ωB97X-D3(BJ) predicts that the gas-phase abstraction W(CH3)6 + Cl → W(CH2)(CH3)5 + HCl has a Cl-H distance (new bond in the second product) of 1.28 Å, a Cl-H Mayer bond order (new bond in the second product) of 0.99 and a Hirshfeld charge on the Cl in the second product of -0.13 e.